With HSE06 hybrid DFT, we obtain for rock-salt RaS a theoretical lowest direct bandgap of 3.370 eV.